Simulation summary

When an O atom (bonded to 1 Ga and 2 Zn; 3.18 Å from the defect) at an O vacancy holding one H (charge +1; as H on metal; the missing O was bonded to 3 In and 1 Zn; nearest metals Zn at 1.8 Å, In at 2.2 Å, In at 2.3 Å, In at 2.5 Å and Zn at 3.0 Å) in a-InGaZnO4 is calculated with r2SCAN (remark: not checked against measurements; a learned potential made the glass; without the cell's charged background, about 0.2 eV higher per unit of positive charge; with the core hole its sign may differ), the O 1s XPS binding energy shift (initial-state approximation) referenced to the mean of all O sites in the defect-free film is 0.42 eV and the initial-state oxygen 1s core-electron binding energy minus that of the same atom without the defect is -0.01 eV.